Simulation summary

Calculations on Hg$_4$MgSeTe$_4$ (Imm2, no. 44) with DFT-LDA (remark: doubtful: it includes the strain energy of another functional's geometry) yield an energy of formation of -0.28 eV/atom.
Calculations on IrCdRbI$_4$Cl$_2$ (C2, no. 5) with GGA-PBEsol (remark: doubtful) yield a hole mass (harmonic mean over directions) of 1.605 m_e.
With rVV10+U, we obtain for ordered CrSe$_{1.25}$S$_{0.75}$ (Cm, no. 8) a hole mass (harmonic mean over directions) of 2.139 m_e.
With TASK, we obtain for Zn$_2$Hg$_2$CdSe$_5$ (I$\bar{4}$m2, no. 119) (lattice parameters set to MgHg$_2$Zn$_2$Se$_5$ values) a theoretical smallest direct gap of 1.134 eV.
With PET-OMAD-S (machine-learned potential), we obtain for Zn$_2$LiAu$_3$ (P4/mmm, no. 123) a volume of 14.9 Å³/atom.
Calculations on ZrMgNa$_2$Se$_4$ (P2/m, no. 10) (+1% (010) biaxial strain) with r²SCAN yield a volume of 23.4 Å³/atom.
With DFT-LDA, we obtain for MgC$_2$ (P4$_2$/mnm, no. 136) (+1.6% (110) biaxial strain) a lowest optical phonon at the zone centre (negative if imaginary) of -130.2 cm⁻¹, a mean electronic relative permittivity of 4.239 and a long-wavelength refractive index (mean over directions) of 2.059.
With DFT-LDA, we obtain for ZnSiO$_3$ (R3c, no. 161) a mean electron mass of 0.34 m_e.